ZnMgO₂ (No. 123) by PET-MAD-S 1.6+D3(BJ) (machine-learned potential) -> energy of mixing from MgO and ZnO in the Fm-3m structure -4.372 meV/atom